DFT results

Crystal	Space group	Method	Remark	Calculated band-gap energy (incl. SOC) [eV]
Pt2InBi2 intermetallic	P2_1/m	r2SCAN	-	0.00
lanthanum gold antimonide (La2Au3Sb)	Fmmm	HSE06	-	0.00
Sr6Pt2Ag intermetallic	P-31m	r2SCAN	-	0.00
BaBi(CO3)2	C2/c	r2SCAN	-	0.00
AmB6O12Ra2	R-3	r2SCAN	-	0.00
yttrium rhodium antimonide (Y2Rh3Sb)	P6_3/mmc	HSE06	-	0.00
calcium rhodium platinum germanide (Ca3Rh2Pt2Ge4)	Immm	r2SCAN	-	0.00
yttrium palladium platinum phosphide (Y2Pd2Pt4P)	I4/mmm	r2SCAN	-	0.00
Ta3V2W intermetallic	Cmmm	r2SCAN	-	0.00
FeIr5 intermetallic	Cm	r2SCAN	-	0.00
Pd8SbTe2	C2/m	r2SCAN	-	0.00
PSbTe2Y4	P2/m	r²SCAN+rVV10	-	0.00
Nb9S3Te2	P2_1/m	HSE06	-	0.00
U2PuN3	Immm	r2SCAN	-	0.00
barium lanthanum telluride (BaLaTe2)	P6_3/mmc	r²SCAN+rVV10	-	0.00
Hg·NH3	Aem2	HSE06	-	0.00
calcium platinum silicide (CaPt2Si2)	I4/mmm	r2SCAN	-	0.00
HgSn2Bi2 intermetallic	I4/mmm	HSE06	-	0.00
PdSeTe2Y4	P2/m	r²SCAN+rVV10	-	0.00
Bi2La4N2P	C2/m	r²SCAN+rVV10	-	0.00
As3La8PTe4	R-3m	r²SCAN+rVV10	-	0.00
francium manganese fluoride (FrMn2F6)	Fd-3m	r²SCAN+U	-	0.00
lithium terbium bismuth sulfide (Li4Tb3BiS8)	R-3m	HSE06	4f levels left out	2.62
Ta6W5Mo intermetallic	Immm	r2SCAN	-	0.00
strontium platinum gallium phosphide (Sr2Pt4Ga3P)	P-4m2	r2SCAN	-	0.00
Pd3Se2Te2	C2/m	HSE06	-	0.00
thorium aluminum carbide (Th3AlC3)	P4/mmm	r2SCAN	-	0.00
V6RuIr5 intermetallic	P2/m	r2SCAN	-	0.00
Zr2CoAu intermetallic	Amm2	r2SCAN	-	0.00
Pt5Zn2Ge	Pbam	r2SCAN	-	0.00
Y2PtGe	P21/m	r2SCAN	-	0.00
ScGa7N8	Cm	HSE06	-	3.38